Calculated properties

H-capped diamond(111) (one H on every first-layer C) with adsorbed AlCl3 (non-dissociative adsorption, θ = 1.14 nm⁻²) was studied in RPA@PBEsol//r2SCAN+rVV10 (remark: not checked against measurements; counts from the monomer, though the vapour can be largely dimers), where its adsorption energy (negative if bound) equals -0.26 eV. Within r2SCAN ΔSCF on r2SCAN+rVV10 geometries, a Hf atom (in H4HfN2; bonded to 2 N, and to 3 N of the surface) of the adsorbed product of the step N-H* + N-Hf(NH2)3* → (N)2Hf(NH2)2* + NH3 (earlier: HfCl4 binds at N-H and loses Cl as HCl, then NH3 replaces the grafted group's Cl with NH2, releasing HCl (three times)) on AlN(10-10), with one NH2 on each top Al and one H on each top N (coverage 1.08 per nm²) (remark: its lab check passed, but had no case like this; its calibration, in a metal, may not carry over; the product may have lower forms; less sure for a transition metal in a compound) is found to have a Hf 4f7/2 core-electron binding energy (CEBE) from the adsorbate-free substrate's vacuum level on a scale anchored to one measured line of 20.13 eV.